First-principles data

We ran HSE06 on Lu2C3N6 (No. 155) (+2.25% (10-10) biaxial strain, out-of-plane dimension fixed) and found that its theoretical VBM–CBM gap is 4.83 eV.
We ran HSE06+D3(BJ) on Hg2Te2Se3S (No. 8) ((001) plane strained biaxially by -1.5%) and found that its minimum optical phonon frequency ω_min at the Γ point (imaginary modes negative) is -49.94 cm^-1.
When InAgTi4N2 (No. 187) is calculated with GGA-PBEsol, the near-Fermi-level density of states (DOS, window half-width ≈ 0.2 eV) is 0.540 states/eV per atom, the shear modulus (VRH average) is 78.32 GPa, the Hill Young's modulus EH is 200.5 GPa, the elastic constant C11 is 278.7 GPa, the elastic constant C12 is 69.38 GPa and the elastic constant C13 is 100.2 GPa.
We ran AK13 on Mg3Cd4Se2Te5 (No. 160) (at the lattice parameters of Hg4Mg3Se2Te5) and found that its theoretical VBM–CBM gap is 1.85 eV.
When RuIrLa4Ca4 (No. 139) ((001) plane strained biaxially by -0.5%) is calculated with PET-OMat-S (machine-learned potential), the average volume per atom is 36.5 A^3/atom.
We ran HSE06+D3 on Al2S2ClBr (No. 8) ((010) plane strained biaxially by +2.4%) and found that its theoretical minimum direct band gap is 4.461 eV, its strain energy is 1.251 meV/atom and its half-trace of the in-plane stress tensor (compression negative) is 0.342 GPa.
When Sn2NiAuPd (No. 156) is calculated with GGA-PBEsol (remark: without LO-TO splitting), the maximum zone-center phonon frequency (no LO-TO splitting) is 212 cm^-1.
We ran LDA+SOC on SbSAt (No. 11) and found that its theoretical VBM–CBM gap is 0.38 eV.
We ran HSE06+D3(BJ) on PtSSe (P-3m1) (remark: doubtful: it relaxed to a cell whose proportions differ from the given one's by over 8%; without LO-TO splitting) and found that its maximum zone-center phonon frequency (no LO-TO splitting) is 350 cm^-1.
When ZnBeSe2 (No. 33) is calculated with MACE-MPA-0 (machine-learned potential), the average volume per atom is 20.5 A^3/atom.
We ran revTPSS on Sn2In3GeSb3 (No. 146) (remark: doubtful: it includes the strain energy of another functional's geometry) and found that its ΔHf is 0.01 eV per atom.
When NbTaZr (No. 107) (at the lattice parameters of TiTaNb) is calculated with HSE06, the near-Fermi-level density of states (DOS, window half-width ≈ 0.2 eV) is 1.097 states/eV per atom and the mean Fermi velocity ⟨vF⟩ is 4.116 10⁵ m/s.
When Pt2Te3S (No. 164) is calculated with HSE06+D3(BJ) (remark: doubtful: the cell and its end members may not have kept one structure), the ΔH_mix relative to PtS2 (P-3m1) and PtTe2 (P-3m1) is 72.49 meV/atom.
When LuBa2AsO6 (No. 225) is calculated with SevenNet-l3i5+D3(BJ) (machine-learned potential), the bulk modulus B is 147 GPa.
When BiZnAgO4 (No. 82) is calculated with LDA (remark: doubtful: it relaxed to a cell whose proportions differ from the given one's by over 8%), the theoretical VBM–CBM gap is 0.00 eV.
When Ti3Ta3Al2C4 (P-3m1) is calculated with PET-MAD-S 1.6 (machine-learned potential), the ΔHf is -0.80 eV per atom.
When Rb2ZrCl6 (R-3) (+1.2% biaxial strain in the (11-20) plane) is calculated with r2SCAN+D3(BJ)-ATM, the strain energy is 0.817 meV/atom and the half-trace of the in-plane stress tensor (compression negative) is 0.369 GPa.
When TaVIr6Al4 (I4/mmm) is calculated with PET-MAD-S 1.6 (machine-learned potential), the ΔHf is -0.89 eV per atom.
When Ga6AsP3Sb2 (No. 1) is calculated with LDA, the effective mass of electrons is 0.05 m₀.
When Be3CdS3Se (No. 25) is calculated with GGA-PBEsol, the average volume per atom is 17.2 A^3/atom.
When Al2Ga2Ca (No. 129) is calculated with PET-OMat-S (machine-learned potential) (remark: without LO-TO splitting), the maximum zone-center phonon frequency (no LO-TO splitting) is 337 cm^-1.
We ran HISS on TaKO2 (No. 194) and found that its theoretical VBM–CBM gap is 2.47 eV.
When Al2CF2 (No. 164) is calculated with r²SCAN (remark: without LO-TO splitting), the maximum zone-center phonon frequency (no LO-TO splitting) is 810 cm^-1.
We ran r2SCAN+D3(BJ)-ATM on AgCu3Cs4Po4 (No. 121) (remark: doubtful: the cell and its end members may not have kept one structure) and found that its ΔH_mix relative to CsAgPo (P4/nmm) and CsCuPo (P4/nmm) is 7.086 meV/atom.
When chalcopyrite GaCuSe2 (at 2 gigapascals) is calculated with PET-OMAD-S (machine-learned potential), the shear modulus (VRH average) is 27.08 GPa, the Hill Young's modulus EH is 72.71 GPa, the elastic constant C11 is 98.49 GPa, the elastic constant C12 is 66.61 GPa, the elastic constant C13 is 66.45 GPa and the elastic constant C33 is 97.37 GPa.
When SnCaK4Se2Te2 (No. 6) is calculated with r²SCAN (remark: without LO-TO splitting), the maximum zone-center phonon frequency (no LO-TO splitting) is 258 cm^-1.
When Pd3Sc2Y (No. 123) is calculated with GGA-PBEsol, the near-Fermi-level density of states (DOS, window half-width ≈ 0.2 eV) is 0.655 states/eV per atom, the shear modulus (VRH average) is 38.20 GPa, the Hill Young's modulus EH is 103.1 GPa, the elastic constant C11 is 155.7 GPa, the elastic constant C12 is 86.95 GPa and the elastic constant C13 is 93.42 GPa.
We ran GGA-PBEsol on CsSbCl6 (No. 148) (remark: doubtful) and found that its directional harmonic mean hole mass ⟨1/mh*⟩⁻¹ is 3.546 m₀.
When InZr3N (No. 221) is calculated with vdW-DF-cx, the elastic constant C11 is 136.8 GPa, the elastic constant C12 is 148.1 GPa and the elastic constant C44 is 17.02 GPa.
We ran r2SCAN+D3(BJ) on Ti3TeO5 (No. 157) (remark: doubtful) and found that its effective mass of electrons is 2.38 m₀.
We ran RPA@r2SCAN on NbV2C2 (R-3m) and found that its ΔHf is -0.55 eV per atom.
When V2ZrN (Cmmm) is calculated with LDA, the near-Fermi-level density of states (DOS, window half-width ≈ 0.2 eV) is 1.097 states/eV per atom and the mean Fermi velocity ⟨vF⟩ is 1.997 10⁵ m/s.